Computed values

Q: What does PBEsol give for HgGa$_4$P$_4$Se (No. 160) (remark: without LO-TO splitting)?
A: The ω$_{max}$(Γ) is 369 cm^-1.

Task: estimate the PBEsol result for a (100) slab of BaGaAlTe$_4$ (barium gallium aluminum telluride) (No. 125) (film thickness 12.6 Å).
Answer: electron affinity (EA) 4.0 eV

Q: What does r2SCAN+SOC give for intermetallic RhPt$_4$ (No. 166) (remark: doubtful: it includes the strain energy of another functional's geometry)?
A: The ΔH$_f$ is 0.0 eV atom⁻¹.

Task: estimate the HSE06 result for Y$_3$Ag$_3$Al$_7$Ge (yttrium silver aluminum germanide) (No. 8) (dopants on nearby sites).
Answer: DOS near E$_F$ (about ±0.4 eV) 0.322 states/eV per atom

Task: estimate the PBEsol result for In substituting for Mg in MgLaSn (P63/mmc) (1 in 12).
Answer: DOS near E$_F$ (about ±0.4 eV) 0.536 states/eV per atom

Q: What does r²SCAN give for the (101) surface of Rh5Zn (P4/mmm) (5.2 Å film)?
A: The surface energy per unit area is 2.4 J/m2.

Q: What does r²SCAN give for a substitutional arsenic impurity at the selenium site (As$_\text{Se}$) (site 1 of 7) in Cd$_5$Zn$_2$Se$_7$ (cadmium zinc selenide) (No. 8) (1-in-21 replacement)?
A: The substitution energy is 2.2 eV.

Task: estimate the r²SCAN result for a (0001)-oriented intermetallic Mg$_4$Zn$_3$ surface (No. 176) (film thickness 11.5 Å).
Answer: average nearest-neighbour interatomic distance 2.765 Å, geometric slab thickness excluding atomic radii 9.906 Å and shortest interatomic distance 2.698 Å

Q: What does HSE06 give for the (001) surface of HgP2 (P43212) (9.8 Å film)?
A: The electron affinity (EA) is 3.2 eV.

Q: What does HSE06 give for the (11-20) surface of Mg2Cd3SSe4 (R3m) (6.3 Å film)?
A: The calculated direct gap E$_g$,dir is 2.821 eV.

Task: estimate the PBEsol result for Y substituting for Sr (next to 2 Mg and 5 Zn) in Sr4MgZn3 (Pmm2) (1 in 16).
Answer: substitution energy 0.2 eV

Q: What does mTASK give for a substitutional sulfur impurity at the selenium site (S$_\text{Se}$) (site 3 of 7) in ordered NbWSe$_{3.5}$Te$_{0.5}$ (No. 1) (1-in-14 replacement)?
A: The DOS near E$_F$ (about ±0.4 eV) is 0.404 states/eV per atom.